DFT results

monoclinic CsTe2Ti(001) surface (C2/c, no. 15), 8.8 Å thick film
functional: hybrid DFT (HSE06)
calculated bandgap energy: 1.5 eV

hexagonal N2PSnZr4 (P-6m2, no. 187)
functional: DFT (PBEsol)
calculated bandgap energy: 0.0 eV

tetragonal Cu4MnSe4(001) surface (I-42m, no. 121), 22.2 Å thick film
functional: optPBE-vdW
calculated bandgap energy: 0.0 eV

tetragonal Ge2LaMgRh(100) surface (I-4m2, no. 119), 10.4 Å thick film
functional: hybrid DFT (HSE06)
calculated bandgap energy: 0.0 eV